First-principles data

At the transition-state theory on rev-vdW-DF2//r²SCAN+rVV10 level, the reaction Hf(NMe2)4 → C8H23HfN4* + H* (by C-H scission; Hf(NMe2)4 = tetrakis(dimethylamido)hafnium) at a full inhibitor layer of (tert-butyl)(dimethylamino)dimethylsilane (bound by SiMe2(tBu)(NMe2) → SiC8H20N* + ½ H2; 2.0 per nm²) on bare W(110) slab (lateral cell area 1.48 nm², under 10 Pa of gas) (remark: not checked against measurements; a product has no bond to the surface, and might desorb; assumes that the H is carried off; the inhibitors move aside, over an unknown barrier; with estimated vibrations) shows a log10 of the net turnover frequency in s⁻¹ at 150 °C, neglecting competing reactions of -28.5, a log10 of the net turnover frequency in s⁻¹ at 250 °C, neglecting competing reactions of -24.4 and a log10 of the net turnover frequency in s⁻¹ at 350 °C, neglecting competing reactions of -21.5. At the transition-state theory on r²SCAN+rVV10 level, the reaction Ru(tmm)(CO)3 → Ru(tmm)(CO)2* + CO* (Ru(tmm)(CO)3 = tricarbonyl(trimethylenemethane)ruthenium) at a full inhibitor layer of butanal (bound by butanal → C4H7O* + ½ H2; 6.1 per nm²), less one molecule per cell, on bare Co(0001) slab (lateral cell area 1.47 nm², under 10 Pa of gas) (remark: not checked against measurements; a spectator ligand has slipped on or left its metal; from a constrained structure, not a true saddle; the inhibitors move aside, over an unknown barrier; the product can fall back, so it assumes a further step that takes 1 s; the reference layer relaxed to a lower form; the top may be a constrained point on the way into the layer; with estimated vibrations) shows a log10 of the net turnover frequency in s⁻¹ at 150 °C, neglecting competing reactions of -27.1, a log10 of the net turnover frequency in s⁻¹ at 250 °C, neglecting competing reactions of -24.9 and a log10 of the net turnover frequency in s⁻¹ at 350 °C, neglecting competing reactions of -23.3.